Calculated properties

* single Ca atom on unsupported 1H-phase MoSe2 monolayer with one Mo atom removed, where it lands, in a periodic sheet of 80 atoms: HSE06+rVV10 on r²SCAN+rVV10 geometries highest occupied molecular orbital (HOMO) energy with respect to the vacuum on the atom's side of the sheet -4.77 eV, absolute LUMO level on the vacuum scale, atom side -3.98 eV
* one Sn atom on free-standing monolayer 1T-HfSe2 with two Se vacancies, one in each face and as close as they can be, where it lands, in a periodic sheet of 46 atoms: r²SCAN+rVV10 (remark: the spin state depends on the k-mesh) highest occupied molecular orbital (HOMO) energy with respect to the vacuum on the atom's side of the sheet -4.94 eV, absolute LUMO level on the vacuum scale, atom side -4.82 eV
* isolated Y atom on substrate-free single-layer h-BN with a 21.8° misorientation tilt boundary of pentagons and heptagons having homonuclear N-N bonds, where it lands from above, in a periodic sheet of 96 atoms: HSE06+rVV10 on r²SCAN+rVV10 geometries (remark: the cell has a second, opposite boundary) highest occupied molecular orbital (HOMO) energy with respect to the vacuum on the atom's side of the sheet -3.34 eV, absolute LUMO level on the vacuum scale, atom side -2.20 eV
* 1T-PtS2 monolayer, free-standing, with one top-side S point vacancy and one Pb atom, where it lands from above, in a periodic sheet of 47 atoms: HSE06+rVV10 on r²SCAN+rVV10 geometries highest occupied molecular orbital (HOMO) energy with respect to the vacuum on the atom's side of the sheet -6.07 eV, absolute LUMO level on the vacuum scale, atom side -4.93 eV
* single Fe atom on free-standing monolayer 1H-WSe2 with one Se of the top layer substituted by O, where it lands from above, in a periodic sheet of 81 atoms: r²SCAN+rVV10 highest occupied molecular orbital (HOMO) energy with respect to the vacuum on the atom's side of the sheet -4.25 eV, absolute LUMO level on the vacuum scale, atom side -3.73 eV
* one Nb atom on free-standing monolayer 1H-WSe2 with a vacancy of one W and three of its Se neighbours (cut from the upper face), where it lands from above, in a periodic sheet of 77 atoms: r²SCAN+rVV10 highest occupied molecular orbital (HOMO) energy with respect to the vacuum on the atom's side of the sheet -5.38 eV, absolute LUMO level on the vacuum scale, atom side -5.24 eV
* one iron atom on free-standing monolayer 1H-MoSe2 with a vacancy of one molybdenum and all its six selenium neighbours, where it lands, in a periodic sheet of 74 atoms: r²SCAN+rVV10 highest occupied molecular orbital (HOMO) energy with respect to the vacuum on the atom's side of the sheet -5.45 eV, absolute LUMO level on the vacuum scale, atom side -5.21 eV
* one V atom on free-standing monolayer 1H-MoS2 with three empty S columns about one ring, where it lands, in a periodic sheet of 75 atoms: HSE06+rVV10 on r²SCAN+rVV10 geometries highest occupied molecular orbital (HOMO) energy with respect to the vacuum on the atom's side of the sheet -5.87 eV, absolute LUMO level on the vacuum scale, atom side -4.94 eV
* free-standing monolayer h-BN with a four-atom hole (one N and its three neighbours) whose 6 rim atoms each carry one H, plus one adsorbed Cs atom, where it lands, in a periodic sheet of 74 atoms: HSE06+rVV10 on r²SCAN+rVV10 geometries highest occupied molecular orbital (HOMO) energy with respect to the vacuum on the atom's side of the sheet -2.37 eV, absolute LUMO level on the vacuum scale, atom side -1.76 eV
* one Li atom on free-standing pristine monolayer 1H-WSe2, at 2% biaxial tension, where it lands, in a periodic sheet of 81 atoms: r²SCAN+rVV10 (remark: the spin state depends on the k-mesh) highest occupied molecular orbital (HOMO) energy with respect to the vacuum on the atom's side of the sheet -3.68 eV, absolute LUMO level on the vacuum scale, atom side -3.60 eV